* ScLiCs2Br6 (Fm-3m, No. 225), ion: Br, by: vacancy, directions: 1: r2SCAN (on a learned potential's structures, which DFT didn't relax again where its forces were small, with any size correction from that potential's own relaxations) V_Br hopping barrier E_mig for the easiest percolating pathway 0.68 eV